With r²SCAN, we obtain for an O atom (bonded to 2 In and 1 Zn; 3.59 Å from the defect) at an O vacancy holding one H (charge +1; as H on metal; the missing O was bonded to 1 In and 2 Zn; nearest metals In at 1.9 Å, Zn at 2.2 Å, Zn at 2.3 Å, Zn at 3.3 Å and In at 4.1 Å) in amorphous InGaZnO4 of low density (5.24 g/cm³) (remark: such values missed their lab check; a learned potential made the glass; includes a lasting rearrangement of the glass) an oxygen-17 quadrupolar coupling C_Q of 2.47 MHz and a η (EFG) of 0.63.